formula; system; functional; remark; result
4-layer stack of BN in Ab Bc Ca Ab stacking; stacking read from the bottom up, capitals denote anions, perpendicular displacement field D/ε0, positive from bottom to top, ions clamped, steps taken as upper minus lower vacuum with the bare field's potential drop subtracted; r2SCAN+rVV10; not checked against measurements; "step in electrostatic potential at an applied E-field of -2 V nm⁻¹ -1280.4 mV; step in electrostatic potential at an applied E-field of -1 V nm⁻¹ -459.2 mV; step in electrostatic potential at an applied E-field of -0.4 V nm⁻¹ 33.7 mV; step in electrostatic potential at an applied E-field of 0 V nm⁻¹ 362.4 mV; step in electrostatic potential at an applied E-field of 0.4 V nm⁻¹ 691.3 mV; step in electrostatic potential at an applied E-field of 1 V nm⁻¹ 1184.7 mV"
4-layer stack of H-MoTe2 in AbA BcB AbA BcB stacking; stacking read from the bottom up, capitals denote anions, perpendicular displacement field D/ε0, positive from bottom to top, ions clamped, steps taken as upper minus lower vacuum with the bare field's potential drop subtracted; HSE06 on r2SCAN+rVV10 geometries; not checked against measurements; "step in electrostatic potential at an applied E-field of -2 V nm⁻¹ -5053.1 mV; step in electrostatic potential at an applied E-field of 0 V nm⁻¹ -51.5 mV; step in electrostatic potential at an applied E-field of 2 V nm⁻¹ 4949.7 mV"
an antiparallel bilayer of MoSe2 on WSe2 in AbA CbC stacking; sites lettered from the bottom, anions in capitals, strained to a common lattice, in an applied vertical field D/ε0, positive upward, atoms held fixed, steps are vacuum above minus below, without the applied field's own drop; rev-vdW-DF2; not checked against measurements; "step in electrostatic potential at an applied E-field of -2 V nm⁻¹ -2313.5 mV; step in electrostatic potential at an applied E-field of -1 V nm⁻¹ -1176.1 mV; step in electrostatic potential at an applied E-field of -0.4 V nm⁻¹ -493.4 mV; step in electrostatic potential at an applied E-field of 0 V nm⁻¹ -38.9 mV; step in electrostatic potential at an applied E-field of 0.4 V nm⁻¹ 415.8 mV; step in electrostatic potential at an applied E-field of 1 V nm⁻¹ 1097.8 mV"
a 3-layer stack of WSe2 in AbA BcB CaC stacking; sites lettered from the bottom, anions in capitals, in an applied vertical field D/ε0, positive upward, atoms held fixed, steps are vacuum above minus below, without the applied field's own drop; rev-vdW-DF2; not checked against measurements; "step in electrostatic potential at an applied E-field of -2 V nm⁻¹ -3509.4 mV; step in electrostatic potential at an applied E-field of -1 V nm⁻¹ -1807.5 mV; step in electrostatic potential at an applied E-field of -0.4 V nm⁻¹ -787.1 mV; step in electrostatic potential at an applied E-field of 0 V nm⁻¹ -106.7 mV; step in electrostatic potential at an applied E-field of 0.4 V nm⁻¹ 573.7 mV; step in electrostatic potential at an applied E-field of 1 V nm⁻¹ 1594.2 mV"
2L PtS₂ with antiparallel AbC-AcB stacking order; stacking read from the bottom up, capitals denote anions, perpendicular displacement field D/ε0, positive from bottom to top, ions clamped, steps taken as upper minus lower vacuum with the bare field's potential drop subtracted; rev-vdW-DF2; not checked against measurements; "step in electrostatic potential at an applied E-field of -2 V nm⁻¹ -1749.3 mV; step in electrostatic potential at an applied E-field of -1 V nm⁻¹ -821.7 mV; step in electrostatic potential at an applied E-field of -0.4 V nm⁻¹ -265.5 mV; step in electrostatic potential at an applied E-field of 0 V nm⁻¹ 105.2 mV; step in electrostatic potential at an applied E-field of 0.4 V nm⁻¹ 476.0 mV; step in electrostatic potential at an applied E-field of 1 V nm⁻¹ 1032.0 mV"